First-principles data

r²SCAN+U run on wolframite-type FeVO4 in P2/c finished: net magnetic moment = 0.00 μB/atom
r²SCAN+rVV10 run on MgSn3Ge4Te8 in R3m, (12-32) surface finished: surface energy = 0.41 J/m2
r²SCAN+rVV10 run on PtMgCuO4 in P2/m, monoclinic finished: volume = 10.4 Å³/atom
PBEsol run on PdFe3 in Pm-3n, cubic finished: phonon-limited resistivity at 300 K along the best direction = 5.11 μΩ cm, mean spin polarisation of a current that phonons alone scatter = 97 %, size of the mean spin polarisation of a current that phonons alone scatter = 97 %, largest spin polarisation along any direction of a current that phonons alone scatter = 97 %
r2SCAN run on MoInS2 in R3m, rhombohedral finished: net magnetic moment = 0.00 μB/atom
an independent-particle absorption spectrum (r²SCAN, shifted to HSE06's gap) run on RhAc2PrO7 in Cmcm, orthorhombic (remark: 4f levels left out) finished: long-wave birefringence by independent particles = 0.134, spread of the onset of absorption between polarisations = 0.03 eV, long-wave refractive index by independent particles = 2.66, electronic permittivity by independent particles = 7.05, limiting solar efficiency of a film 50 nm thick = 18.4 %, calculated height of the onset of absorption above the band gap = 0.12 eV
r²SCAN+U+V run on CuNbO3F in P-1, element: Cu finished: mean U by linear response in r2SCAN = 7.40 eV, mean V to the ligands by linear response in r2SCAN = 1.23 eV
HSE06 run on Hg3Mg3Rb4Te8 in C2, monoclinic finished: calculated least direct gap = 2.44 eV, calculated band gap with spin-orbit coupling = 2.23 eV
r2SCAN run on ordered In1.5Al0.5O3 in R-3, rhombohedral finished: net magnetic moment = 0.00 μB/atom
r2SCAN run on Ti4CN3 in Pm-3m, cubic finished: bulk modulus = 290 GPa
r2SCAN run on Sc3As2S in Immm, orthorhombic finished: phonon-limited resistivity at 300 K = 16.6 μΩ cm
r²SCAN+rVV10 run on WV2O8 in Cm, monoclinic finished: shear modulus = 55 GPa, Young's modulus = 142 GPa